Within r2SCAN, Au2InY (space group P6_3/mmc, no. 194) is found to have a plasma frequency of 4.89 eV, a rms Fermi velocity of 6.44 ×10⁵ m/s, a resistivity times mean free path of 14.5 ×10⁻¹⁶ Ω m², a lowest plasma frequency of 4.10 eV, a highest plasma frequency of 5.24 eV and a resistivity times mean free path along best axis of 13.2 ×10⁻¹⁶ Ω m².
Within r2SCAN, Al3Ni12W (space group P4/mmm, no. 123) is found to have a plasma frequency of 2.10 eV, a rms Fermi velocity of 2.33 ×10⁵ m/s, a resistivity times mean free path of 33.5 ×10⁻¹⁶ Ω m², a lowest plasma frequency of 1.50 eV, a highest plasma frequency of 2.34 eV and a resistivity times mean free path along best axis of 26.9 ×10⁻¹⁶ Ω m².
Within r2SCAN, Al3CoCu2 (space group P4/mmm, no. 123) is found to have a plasma frequency of 5.99 eV, a rms Fermi velocity of 10.2 ×10⁵ m/s, a resistivity times mean free path of 14.5 ×10⁻¹⁶ Ω m², a lowest plasma frequency of 5.11 eV, a highest plasma frequency of 6.38 eV and a resistivity times mean free path along best axis of 12.9 ×10⁻¹⁶ Ω m².
Within r2SCAN, cubic Laves phase Ir2Yb is found to have a plasma frequency of 2.69 eV, a rms Fermi velocity of 1.54 ×10⁵ m/s and a resistivity times mean free path of 13.2 ×10⁻¹⁶ Ω m².
Within r2SCAN, AgCuSn (space group F-43m, no. 216) is found to have a plasma frequency of 8.37 eV, a rms Fermi velocity of 12.1 ×10⁵ m/s and a resistivity times mean free path of 8.60 ×10⁻¹⁶ Ω m².
Rb2GaTe3O12 (space group R-3m) was studied in r2SCAN, where its plasma frequency equals 1.08 eV, its rms Fermi velocity equals 1.40 ×10⁵ m/s, its resistivity times mean free path equals 60.3 ×10⁻¹⁶ Ω m², its lowest plasma frequency equals 0.85 eV, its highest plasma frequency equals 1.45 eV and its resistivity times mean free path along best axis equals 35.9 ×10⁻¹⁶ Ω m².
PtSbSn (space group P2/m, no. 10) was studied in r2SCAN, where its plasma frequency equals 4.84 eV, its rms Fermi velocity equals 6.83 ×10⁵ m/s, its resistivity times mean free path equals 15.6 ×10⁻¹⁶ Ω m², its lowest plasma frequency equals 4.24 eV, its highest plasma frequency equals 5.47 eV and its resistivity times mean free path along best axis equals 13.0 ×10⁻¹⁶ Ω m².
Within r²SCAN+U, MnO4Rh (space group P2_1/c, no. 14) is found to have a plasma frequency of 1.03 eV, a rms Fermi velocity of 1.83 ×10⁵ m/s, a resistivity times mean free path of 92.7 ×10⁻¹⁶ Ω m², a lowest plasma frequency of 0.70 eV, a highest plasma frequency of 1.27 eV and a resistivity times mean free path along best axis of 64.6 ×10⁻¹⁶ Ω m².
Within r2SCAN, Al5PtY3 (space group P-62m, no. 189) is found to have a plasma frequency of 3.01 eV, a rms Fermi velocity of 5.13 ×10⁵ m/s, a resistivity times mean free path of 29.1 ×10⁻¹⁶ Ω m², a lowest plasma frequency of 2.98 eV, a highest plasma frequency of 3.08 eV and a resistivity times mean free path along best axis of 26.4 ×10⁻¹⁶ Ω m².
AgIrSc2 (space group Fm-3m, no. 225) was studied in r2SCAN, where its plasma frequency equals 4.62 eV, its rms Fermi velocity equals 5.28 ×10⁵ m/s and its resistivity times mean free path equals 12.7 ×10⁻¹⁶ Ω m².
In4Rh2Ru (space group I4/mmm, no. 139) was studied in r2SCAN, where its plasma frequency equals 4.15 eV, its rms Fermi velocity equals 5.37 ×10⁵ m/s, its resistivity times mean free path equals 16.9 ×10⁻¹⁶ Ω m², its lowest plasma frequency equals 3.57 eV, its highest plasma frequency equals 5.12 eV and its resistivity times mean free path along best axis equals 11.0 ×10⁻¹⁶ Ω m².
Within r2SCAN, Ta3W (space group Immm, no. 71) is found to have a plasma frequency of 6.75 eV, a rms Fermi velocity of 5.96 ×10⁵ m/s, a resistivity times mean free path of 6.79 ×10⁻¹⁶ Ω m², a lowest plasma frequency of 5.45 eV, a highest plasma frequency of 7.86 eV and a resistivity times mean free path along best axis of 4.89 ×10⁻¹⁶ Ω m².
CuIn (space group C2/m, no. 12) was studied in r2SCAN, where its plasma frequency equals 6.57 eV, its rms Fermi velocity equals 10.9 ×10⁵ m/s, its resistivity times mean free path equals 13.1 ×10⁻¹⁶ Ω m², its lowest plasma frequency equals 5.99 eV, its highest plasma frequency equals 7.05 eV and its resistivity times mean free path along best axis equals 11.9 ×10⁻¹⁶ Ω m².
GaRh4Sc5 (space group P4/mmm, no. 123) was studied in r2SCAN, where its plasma frequency equals 3.63 eV, its rms Fermi velocity equals 5.17 ×10⁵ m/s, its resistivity times mean free path equals 20.5 ×10⁻¹⁶ Ω m², its lowest plasma frequency equals 3.60 eV, its highest plasma frequency equals 3.70 eV and its resistivity times mean free path along best axis equals 19.3 ×10⁻¹⁶ Ω m².
CaCoPZn (space group P4/nmm, no. 129) was studied in r2SCAN, where its plasma frequency equals 5.13 eV, its rms Fermi velocity equals 6.55 ×10⁵ m/s, its resistivity times mean free path equals 14.3 ×10⁻¹⁶ Ω m², its lowest plasma frequency equals 2.33 eV, its highest plasma frequency equals 6.06 eV and its resistivity times mean free path along best axis equals 10.7 ×10⁻¹⁶ Ω m².
Within r2SCAN, Ga2IrY (space group Cmcm, no. 63) is found to have a plasma frequency of 4.66 eV, a rms Fermi velocity of 5.06 ×10⁵ m/s, a resistivity times mean free path of 12.4 ×10⁻¹⁶ Ω m², a lowest plasma frequency of 4.15 eV, a highest plasma frequency of 5.34 eV and a resistivity times mean free path along best axis of 9.96 ×10⁻¹⁶ Ω m².